First-principles data

- atomic F adsorbed on α-cristobalite SiO2(101) with 4.9 single silanols per nm², 0.61 adsorbates per nm²: r²SCAN+rVV10 (remark: this method missed its lab check; at best metastable, as a reacted form is lower in r2SCAN+rVV10; a bond of the surface opens) adsorption energy (negative if bound) -1.15 eV, adsorption energy (against half a free F2 molecule) -0.29 eV
- a-InGaZnO4 model prepared by cooling at 3 K/ps, In atom (bonded to 6 O; 3.69 Å from the defect) at an O vacancy holding one H (charge -1; as H on metal; the missing O was bonded to 1 In, 1 Ga and 2 Zn; nearest metals Ga at 1.7 Å, Zn at 1.9 Å, In at 2.4 Å, Zn at 2.5 Å and Ga at 3.5 Å): HSE06 on r²SCAN geometries (remark: such values missed their lab check, which had only other elements; a learned potential made the glass; it may ionize in a larger cell; metals trap two of the electrons, and in HSE06 such forms are almost never as stable as charge +1) quadrupole coupling C_Q of ¹¹⁵In -158 MHz
- Si(100)-(2×1), with one H on each dimer atom, etch step (*Si)2(*SiH)SiH + F2(g) → (*Si)2SiHF + *SiHF (F2 breaking the Si-Si dimer bond; doped with P; P in place of a subsurface Si, two bonds from the site), 1.18 nm² cell: r²SCAN+rVV10 (remark: not checked against measurements) reaction energy (from the separated reactants to the product) -7.69 eV
- bare α-Al2O3(0001), Hf atom (bonded to 4 N, and to 3 O of the surface) of intact adsorbed Hf(NEtMe)4, coverage 0.73 per nm²: PBEsol ΔSCF on r²SCAN+rVV10 geometries (remark: not checked against measurements; less sure for a transition metal in a compound) core-level Hf 4f7/2 binding-energy shift (relative to Hf bonded to 4 N in gaseous Hf(NEtMe)4) 1.72 eV
- the reaction Rh(Cp)* → Rh* + (Cp)* on Rh(111) precovered with 7.9 CO per nm², 1.01 nm² cell: optB88-vdW//rev-vdW-DF2 (remark: this method puts whole depositions too far uphill) reaction energy (each species adsorbed separately) 0.75 eV
- clean (111) facet of Cu, reaction [C2H3O2]* + MoCl5 → Cl* + [C2H3O2]MoCl4* at a full inhibitor layer of acetic acid (bound by AcOH → C2H3O2* + ½ H2; 6.7 per nm²), less one molecule per cell,, 1.48 nm² surface unit cell, gas-phase pressure of 10 Pa: transition-state theory on optB88-vdW//r²SCAN+rVV10 (remark: not checked against measurements; from a constrained structure, not a true saddle; the adsorbed precursor is ionized, so this holds only at about one per cell; the product can fall back, so it assumes a further step that takes 1 s; the rate leaves out the wait in a deeper state, so may be far too fast; the top may be a constrained point on the way into the layer; with estimated vibrations) log10 of the net rate per site in s⁻¹, ignoring competing reactions (250 °C) 1.4, log10 of the net rate per site in s⁻¹, ignoring competing reactions (400 °C) -1.9, log10 of the net rate per site in s⁻¹, ignoring competing reactions (550 °C) -4.0
- SiCl4 adsorbed on the clean Pt(111) surface, coverage 0.94 per nm², reacted: split into SiCl3 (on Pt) and Cl (on Pt), 1 Si-Cl bond opened: rev-vdW-DF2 (remark: the same calculation in r2SCAN+rVV10 missed its lab check; other products may be lower) reactive adsorption energy from the gas (negative if exothermic) -1.48 eV
- MoOCl4 on Mo(321): rev-vdW-DF2 (remark: this method missed its lab check) adsorption energy (negative if bound) -6.87 eV, formation energy (against Mo(s), HCl(g), H2O(g) and H2(g)) -7.66 eV
- baddeleyite-type HfO2, Os substitutional on Hf, energetically preferred configuration in each charge state: DD-r²SCAN (remark: the supercell may bias an open shell's anisotropy; not checked against measurements) slope of the formation energy with tensile biaxial strain in the (001) plane (charge -1, Fermi level at the valence band top) 12 meV/%, slope of the formation energy with tensile strain under uniaxial stress along [100] (charge -1, Fermi level at the valence band top) -62 meV/%
- the gas-phase dissociative ionization e⁻ + W(CO)(N2) → W(N2)⁺ + CO + 2 e⁻: B2GP-PLYP-D3(BJ)//ωB97X-D3(BJ) (remark: not checked against measurements; a ground state's spin is unsure) thermochemical threshold energy at 0 K 8.37 eV
- CH3C(C)CC(CH)CH3* dissociation into CH3C(C)CH* and CH3CC* on Ru(10-11): harmonic transition-state theory on rev-vdW-DF2 (remark: this method missed its lab check on barriers) log10 of the forward rate constant in s⁻¹ (200 °C) 5.6, log10 of the forward rate constant in s⁻¹ (300 °C) 7.0, log10 of the forward rate constant in s⁻¹ (400 °C) 7.9, log10 of the backward rate constant in s⁻¹ (300 °C, per site at unit coverages) 0.7
- non-crystalline Si3N4 with 4.3 surface NH2 and 4.3 surface NH per square nanometer, MoCl5 adsorbed on a full inhibitor layer of benzoic acid (bound by PhCOOH + NH2* → C7H5O2* + NH3; 4.3 per nm²), less one molecule per cell,, lateral cell area: 1.16 nm²: transition-state theory on r²SCAN+rVV10 (remark: not checked against measurements; one patch of a glass that a learned potential made; the slab has a lower form; with estimated vibrations) Arrhenius activation energy of molecular desorption (400 °C) 0.54 eV, log10 of the prefactor of molecular desorption in s⁻¹ (400 °C) 16.5, log10 of the rate constant of molecular desorption in s⁻¹ (250 °C) 11.3, log10 of the rate constant of molecular desorption in s⁻¹ (400 °C) 12.5
- bare TiN(100) slab, (benzene)(1,3-cyclohexadiene)ruthenium adsorbed on a full inhibitor layer of aniline (bound by aniline → C6H6N* + ½ H2; 4.5 per nm²), less one molecule per cell,, lateral cell area: 1.78 nm²: r²SCAN+rVV10 (remark: not checked against measurements; its electronic state is in doubt) molecular adsorption energy (negative if bound) -0.68 eV
- gaseous MoCpCl(CO)2, name: dicarbonylchloro(cyclopentadienyl)molybdenum: B2GP-PLYP-D3(BJ)//ωB97X-D3(BJ) (remark: not checked against measurements; a ground state's spin is unsure) vertical ionization energy 7.50 eV, adiabatic ionization energy 7.21 eV, vertical electron affinity 1.90 eV, adiabatic electron affinity 2.23 eV
- AlAs (F-43m), (110) antiphase boundary, laterally shifted from the ideal geometry, 3% out-of-plane tension, constant-stress work term included, 31 Å between periodic faults: r²SCAN (remark: not checked against measurements) calculated band gap narrowing 0.435 eV, valence band edge relative to the perfect crystal's 0.329 eV, conduction band edge relative to the perfect crystal's -0.106 eV
- the reaction CH3CH2NHCH3* → CH3CHNHCH3* + H* on Ni-terminated δ-Ni2Si(100) (axes b < a < c): rev-vdW-DF2 (remark: not checked against measurements) reaction energy (each species adsorbed separately) 0.47 eV